Task: estimate the DFT (r2SCAN) result for Hf2ZrSe5S (space group Cm, No. 8) (remark: doubtful: it includes the strain energy of another functional's geometry).
Answer: mixing energy relative to ZrHf2Se6 and ZrHf2S6 in the P-31m structure 0.668 meV per atom